Simulation summary

RPBE on r2SCAN geometries gives a Nb-on-Al substitution in RuAl (ruthenium aluminide) (Pm-3m, #221) (element-rich limits at μi = μi(pure element) or where a vacancy formation energy reaches zero, other compounds neglected) (remark: not checked against measurements) a dissolution energy of Nb from bulk Nb (Ru-rich) of -1.42 eV and a dissolution energy of Nb from bulk Nb (Al-rich) of -0.15 eV.
PBEsol on r2SCAN geometries gives Pd interstitial in a-Ru46W28N26 (relaxation started from the biggest holes in the network, averaged over sites) (remark: not checked against measurements; a learned potential made the glass; the glass settled further at some sites) a formation energy in the Pd-rich limit (bulk Pd reference) of 0.39 eV.
r²SCAN gives one additional Rh atom in an amorphous borosilicate network with four B atoms per 15 Si atoms (defect charge -1, EF at mid-gap, mean over cells (lowest-energy site in each)) (remark: not checked against measurements; the glass is a bond-switching model) a formation energy in the Rh-rich limit (bulk Rh reference) of 4.94 eV and a solution energy relative to a free Rh atom of -0.47 eV.
optB86b-vdW on r2SCAN geometries gives a La-on-Al substitution in ScAl (Pm-3m, #221) (remark: not checked against measurements; may not be converged with the cell's size) a solution energy of La relative to bulk La and bulk Al of 2.61 eV.
optB86b-vdW on r2SCAN geometries gives a Na-on-Mo substitution in Mo3Al (Pm-3n, #223) (element-rich limits at μi = μi(pure element) or where a vacancy formation energy reaches zero, other compounds neglected) (remark: not checked against measurements) a dissolution energy of Na from bulk Na (Mo-rich) of 3.74 eV and a dissolution energy of Na from bulk Na (Al-rich) of 3.43 eV.
optB86b-vdW on r2SCAN geometries predicts that an In-on-Ru substitution in Ru2Al3 (I4/mmm, #139) (element-rich limits at μi = μi(pure element) or where a vacancy formation energy reaches zero, other compounds neglected) (remark: not checked against measurements) has a dissolution energy of In from bulk In (Ru-rich) of 2.49 eV and a dissolution energy of In from bulk In (Al-rich) of 0.82 eV.
DD-PBE0 on r2SCAN geometries predicts that Mo interstitial in a-Hf2Si2O5N2 (defect charge +4, EF at mid-gap, mean over cells (lowest-energy site in each)) (remark: not checked against measurements; a learned potential made the glass) has a solution energy relative to a free Mo atom of -2.45 eV.
r²SCAN predicts that Mg on Ti's site in TiSi2 (Cmcm) (remark: not checked against measurements) has a solution energy of Mg relative to bulk Mg and bulk Ti of 3.01 eV.
r²SCAN gives Bi interstitial in a-Ru72B28 (relaxation started from the biggest holes in the network, averaged over sites) (remark: not checked against measurements; a learned potential made the glass) a formation energy in the Bi-rich limit (bulk Bi reference) of 2.54 eV.
r²SCAN gives interstitial N in Ag (Fm-3m) (most stable site, N next to 6 Ag, N taken from N2 gas) (remark: this method missed its lab check on heats of solution) a dissolution energy neglecting zero-point vibrations of 3.18 eV and a solution energy E_sol including zero-point energy of 3.18 eV.
RPBE on rescaled r2SCAN geometries predicts that interstitial P in NbSi2 (P6222) (most stable site, P next to 4 Si and 4 Nb, P taken from P2 gas) (remark: not checked against measurements) has a dissolution energy neglecting zero-point vibrations of 2.38 eV and a solution energy including r2SCAN zero-point energy of 2.42 eV.
r²SCAN predicts that a La-on-Ta substitution in Ta4N5 (I4/m, #87) (element-rich limits at μi = μi(pure element) or where a vacancy formation energy reaches zero, other compounds neglected) (remark: not checked against measurements) has a dissolution energy of La from bulk La (Ta-rich) of 2.47 eV and a dissolution energy of La from bulk La (N-rich) of 0.51 eV.